Ba3Sc4O9 in No. 166 / r2SCAN meta-GGA (remark: has imaginary modes) / phonon ω_min (imaginary modes negative) -87 cm-1 / maximum phonon frequency 728 cm-1
K2NiF4-type Sr2ZrO4 / r2SCAN meta-GGA (remark: has imaginary modes) / phonon ω_min (imaginary modes negative) -126 cm-1 / maximum phonon frequency 848 cm-1 / highest LO phonon frequency at Γ 738 cm-1
Cs2P3 in No. 69 / r²SCAN+rVV10 (remark: has imaginary modes) / phonon ω_min (imaginary modes negative) -30 cm-1 / maximum phonon frequency 524 cm-1
RbSn2Cl5 in No. 140 / r²SCAN+rVV10 (remark: has imaginary modes) / phonon ω_min (imaginary modes negative) -19 cm-1 / maximum phonon frequency 264 cm-1 / highest LO phonon frequency at Γ 264 cm-1
BaCaZnTe3 in Cmcm / r²SCAN+rVV10 (remark: has imaginary modes) / phonon ω_min (imaginary modes negative) -12 cm-1 / maximum phonon frequency 216 cm-1 / highest LO phonon frequency at Γ 216 cm-1
Bi3Mn2Sb3O14 in No. 166 / r²SCAN+U (remark: has imaginary modes) / phonon ω_min (imaginary modes negative) -64 cm-1 / maximum phonon frequency 790 cm-1
Mn3FeS4 in No. 215 / r2SCAN meta-GGA (remark: has imaginary modes) / phonon ω_min (imaginary modes negative) -106 cm-1 / maximum phonon frequency 349 cm-1 / highest LO phonon frequency at Γ 349 cm-1
RbNaThCl6 in No. 163 / r²SCAN+rVV10 (remark: has imaginary modes) / phonon ω_min (imaginary modes negative) -11 cm-1 / maximum phonon frequency 297 cm-1 / highest LO phonon frequency at Γ 297 cm-1